Task: estimate the HSE result for NbRuO4 (Cmmm).
Answer: modulus of rigidity (Hill average) 97.44 GPa, aggregate Young's modulus Y (VRH) 260.1 GPa, isotropic Poisson ratio (VRH) 0.335, polycrystalline longitudinal sound velocity 7.790 km/s, aggregate shear-wave velocity VS 3.883 km/s and Debye temperature from elastic constants 582.4 K

Q: What does r²SCAN give for Ti3In (Pmmn)?
A: The E_f is -0.19 eV atom⁻¹.

Q: What does r²SCAN give for Ta6As5P (P-62m)?
A: The density of states within about 0.4 eV of the Fermi energy is 0.162 states/eV per atom.

Q: What does PET-OMAD-S (machine-learned potential) give for TaWVC3 (R3)?
A: The elastic stiffness coefficient c44 is 158.9 GPa, the isotropic Poisson ratio (VRH) is 0.257, the polycrystalline longitudinal sound velocity is 6.643 km/s, the aggregate shear-wave velocity VS is 3.801 km/s and the Debye temperature from elastic constants is 579.2 K.

Q: What does r²SCAN give for Y2ZrAs3 (I4/mmm)?
A: The density of states within about 0.2 eV of the Fermi energy is 0.280 states/eV per atom, the modulus of rigidity (Hill average) is 63.73 GPa, the aggregate Young's modulus Y (VRH) is 156.1 GPa, the elastic stiffness coefficient c11 is 173.1 GPa, the elastic stiffness coefficient c12 is 81.10 GPa and the elastic stiffness coefficient c13 is 28.57 GPa.

Q: What does r2SCAN+D3(BJ) give for Hg3SbAs2P3 (P31m)?
A: The density ρ is 6.760 g cm⁻³, the mean nearest-neighbour distance is 2.744 Å, the lattice parameter along the a axis is 6.058 Å, the lattice constant c is 7.470 Å, the mean interatomic distance between arsenic and its 3 nearest neighbouring atoms is 2.360 Å and the mean interatomic distance between antimony and its 3 nearest neighbouring atoms is 2.565 Å.

Q: What does WC give for LiCuGa2O4 (P-6m2)?
A: The calculated minimum direct energy gap is 1.399 eV.

Task: estimate the r2SCAN-L result for ordered CuS0.5Te0.5 (P-4m2).
Answer: density of states within about 0.2 eV of the Fermi energy 0.654 states/eV per atom and avg. Fermi velocity vF 4.482 10⁵ m/s

Q: What does GAM give for Sr2CaZn2P4 (C2/m)?
A: The V/N is 22.4 Å³/atom.

Q: What does SevenNet-l3i5 (machine-learned potential) give for KCO3 (R-3c)?
A: The bulk elastic modulus is 16 GPa.

Task: estimate the MACE-MPA-0 (machine-learned potential) result for Pd3In2Ge (P6/mmm) (remark: without LO-TO splitting).
Answer: highest-frequency Γ mode without LO–TO splitting 226 cm-1

Q: What does HSE give for Ca2CuZnO4 (P4/mmm)?
A: The V/N is 14.9 Å³/atom.

Task: estimate the GGA-PBEsol result for MgCa4O5 (I4/m).
Answer: E_f -2.93 eV atom⁻¹

Task: estimate the HSE result for Ga4P2AsSb (P3m1) (uniaxially strained by -1% along [1-100]).
Answer: calculated bandgap 0.27 eV

Task: estimate the HSE result for Rb2SBr4I2 (C2/m) (remark: doubtful).
Answer: mh* (harmonic average over directions) 1.061 m_e

Task: estimate the GGA-PBEsol result for PbGe (C2/m) (at p = 2 GPa).
Answer: lowest zone-center optical phonon frequency (negative if imaginary) 20.04 cm-1